Simulation summary

crystal & case & theory & remark & nuclear quadrupole coupling constant C_Q of ⁷¹Ga [MHz] \\
\hline
amorphous InGaZnO4 & Ga atom (bonded to 4 O; 3.12 Å from the defect) at interstitial H (charge -1; as a hydroxyl; nearest metals Zn at 2.3 Å, Ga at 2.3 Å, Ga at 2.5 Å, Ga at 2.6 Å and Zn at 2.9 Å) & LAK on r2SCAN geometries & such values missed their lab check; a learned potential made the glass; it may ionize in a larger cell; metals trap two of the electrons, and in HSE06 such forms are almost never as stable as charge +1; the sign means little, as η is near 1 & 8.8 \\